DFT results

Q: What does DFT-PBEsol give for the neutral point defect V_{C} (next to 3 Mo and 1 Si) in MoSi2C3 (P6_3mc, no. 186) (48-atom supercell)?
A: The density of states within about 0.4 eV of the Fermi level is 0.338 states/eV per atom.

Task: estimate the r2SCAN0 result for the point defect Pt_{Ge} (site 2 of 3) in calcium metagermanate wollastonite (P-1, no. 2) (site fraction 1/6) (remark: doubtful).
Answer: calculated widest gap near the Fermi level 2.973 eV

Q: What does hybrid DFT (HSE06) give for Ti substituting for V (site 2 of 2) in V3Mo8 (C2/m) (1 in 9)?
A: The density of states within about 0.4 eV of the Fermi level is 0.449 states/eV per atom.

Q: What does HISS give for the (11-20) surface of Zr2Se (P63/mmc) (3.5 Å film) (remark: doubtful: it includes the strain energy of another functional's geometry)?
A: The surface energy is 1.54 J/m2.

Task: estimate the N12-SX result for the Bi2S2Se (010) surface (Immm, no. 71) (8.3 Å thick).
Answer: ionization energy 5.55 eV

Q: What does optB88-vdW give for Sc substituting for Zr (3-fold site) in Zr3C2Sn (P63/mmc) (1 in 18) (remark: doubtful: it includes the strain energy of another functional's geometry)?
A: The substitution energy is -0.05 eV.

Task: estimate the PET-OMat-S (machine-learned potential) result for the Ba3RuN3 (0001) surface (P6_3/m, no. 176) (5.5 Å thick).
Answer: surface energy 0.29 J/m2

Task: estimate the DFT (r2SCAN) result for the (010) surface of SrSb2 (P21/m) (8.7 Å film).
Answer: surface energy 0.50 J/m2

Task: estimate the DFT (r2SCAN) result for La3AgAl3Ge2 (P31m, no. 157).
Answer: lattice constant a 7.364 Å and lattice constant c 4.479 Å

Task: estimate the evGW0@r2SCAN result for Na4MgGe2Se6 (C2, no. 5).
Answer: calculated widest gap near the Fermi level 3.695 eV and calculated gap between filled and empty levels 3.695 eV
As measured, it has a band gap of 2.53 eV.

Q: What does DFT (r2SCAN) give for the point defect Cd_{Ti} in Ti2Ag (I4/mmm, no. 139) (site fraction 1/18)?
A: The lattice constant a is 2.932 Å, the lattice constant c is 12.00 Å, the mean distance from the doped site to its 12 nearest neighbours is 2.906 Å and the change in volume per atom is 0.611 %.

Task: estimate the DFT-PBEsol result for Hg substituting for Al (site 2 of 2) in D022 VAl3 (I4/mmm) (1 in 27).
Answer: density of states within about 0.4 eV of the Fermi level 0.344 states/eV per atom